Computed values

[r²SCAN on HSE06 geometries] monoclinic HfO2 in P21/c, La on Hf's site next to Zr on Hf's site, charge +2, spin 3/2, about C1 symmetry, nucleus: O with 1 Zr at 2.05 Å, 1 Hf at 2.22 Å, 1 O at 2.31 Å and 1 La at 2.36 Å, 5.96 Å from the atom with the most spin (remark: in a test radical the isotropic part was over 25% off the all-electron value): isotropic ¹⁷O hyperfine coupling a = -26.7 MHz, axial ¹⁷O hyperfine coupling b (A∥ = a + 2b) = -24.5 MHz
[HSE06] corundum (alumina), rhenium replacing aluminum (ReAl), charge +2, spin 1, about C1 symmetry, nucleus: O with 3 Al at 1.88 to 2.05 Å and 1 Re at 1.95 Å, 1.95 Å from the atom with the most spin: isotropic ¹⁷O hyperfine coupling a = -3.22 MHz, axial ¹⁷O hyperfine coupling b (A∥ = a + 2b) = 5.32 MHz, quadrupole coupling eQVzz/h of ¹⁷O = -3.05 MHz, field-gradient asymmetry η = 0.73, net spin on the atom (in its Voronoi cell) = 0.129 electrons, net s spin on the atom (in its PAW sphere) = 0.001 electrons